Calculated properties

Task: estimate the B3LYP-D4/C-PCM result for the first intermediate in the aqueous cleavage of the Zr-O bond of Zr(OH)F2-OZr(OH)3 (a cluster model of ZrO2) by H2O2 (keeping its O-O bond) (3 further explicit waters, etchant at 1 mol/L, a path on which the metal first binds the new group; at this point: with the bond whole and a new group other than water on the metal).
Answer: internuclear distance of the scissile Zr–O bond to the leaving group 1.947 Å

Task: estimate the ωB97X-D3(BJ) result for the gas-phase reaction Zr(CH3O)Cl3 + CH3OH → Zr(CH3O)2Cl2 + HCl.
Answer: d(Zr–O) of the new bond in the first product 1.89 Å, first-product Mayer bond order for the newly created Zr–O bond 0.99, Hirshfeld charge of Zr in the first product 0.75 e, length of the newly formed H–Cl bond in the second product 1.28 Å and H-Cl Mayer BO (bond formed, product 2) 0.99